Task: estimate the revPBE+D3(BJ) result for Al4SbAs3 [P-43m] (remark: doubtful: it includes the strain energy of another functional's geometry).
Answer: AlAs–AlSb mixing energy (F-43m endmembers as reference) 26.13 meV atom⁻¹